At the HSE06 hybrid DFT level, AgZn2BO4 (I-42m) shows a computed band gap of 2.12 eV.

At the r²SCAN+rVV10 level, La4CoIn (F-43m) (remark: the magnetic order is undecided) shows a magnetic moment of 0.00 μB per atom.

According to r²SCAN, static, by perturbation theory, Ca2Si5N8 (Cc) has a largest static d for like polarisations of 1.14 pm/V and a powder-averaged static d of 0.716 pm/V.

At the r2SCAN meta-GGA level, CaZn2N2 (P-3m1) shows a lattice thermal conductivity along a at 300 K by the Boltzmann equation in r2SCAN of 10.35 W/(m K), a lattice thermal conductivity along b at 300 K by the Boltzmann equation in r2SCAN of 10.35 W/(m K), a lattice thermal conductivity along c at 300 K by the Boltzmann equation in r2SCAN of 8.15 W/(m K), a free path beyond which half of the heat is carried at 300 K by the Boltzmann equation in r2SCAN of 45.7 nm, a mean lattice thermal conductivity with one isotope of each element at 300 K by the Boltzmann equation in r2SCAN of 9.90 W/(m K) and a share of the heat-carrying phonons' scattering that is by four-phonon collisions at 300 K by the Boltzmann equation in r2SCAN of 7.0 %.

According to HSE06+D3, (CH3NH3)2ZnBr4 (Cmce) has a formation energy of -0.50 eV per atom.

According to r2SCAN meta-GGA, Sr4Pt3Ag (Pmm2) has a shear modulus of 23 GPa and a Young's modulus of 61 GPa.

At the r2SCAN meta-GGA level, LuMoO4 (P-1) (temperature: 300) shows a lattice thermal conductivity in its best direction at 300 K by the Boltzmann equation in r2SCAN of 9.80 W/(m K), a mean lattice thermal conductivity with one isotope of each element at 300 K by the Boltzmann equation in r2SCAN of 7.80 W/(m K), a share of the heat-carrying phonons' scattering that is by four-phonon collisions at 300 K by the Boltzmann equation in r2SCAN of 3.8 %, a free path beyond which half of the heat is carried at 300 K by the Boltzmann equation in r2SCAN of 42.7 nm, a lattice thermal conductivity along a at 300 K by the Boltzmann equation in r2SCAN of 8.40 W/(m K) and a lattice thermal conductivity along b at 300 K by the Boltzmann equation in r2SCAN of 7.94 W/(m K).

At the ensemble Monte Carlo (on r²SCAN's valleys corrected by HSE06) level, Y2ScN3 (P-3m1) (remark: with imaginary phonons left out, still rising where the simulation ends) shows a maximum drift velocity of electrons of 2.80 10⁷ cm/s.

At the r2SCAN meta-GGA level, CdSi2O5 (Pbam) shows a density of 5.43 g/cm³, an energy above competing phases of 152 meV/atom and a cohesive energy of 5.54 eV/atom.

At the r²SCAN with the gap of HSE06, with independent particles level, Al5C3N (P63/mmc) shows a highest principal refractive index at 1310 nm of 2.60.

According to r2SCAN meta-GGA, Hf2CuSi2 (C2/m) has a ratio of the second-greatest to the greatest of the three principal plasma energies of 0.84, a share of sunlight that a flat surface absorbs of 48 %, a transmittance of daylight through a film 10 nm thick of 24 %, a plasmonic quality −ε1/ε2 at 633 nm of 0.00, a reflectance at 633 nm of 49 % and a contrast of the reflectance between polarisations at 633 nm of 6 points.

At the r2SCAN meta-GGA level, Mg14SnBi (P-6m2) shows a volume of 22.9 Å³ per atom.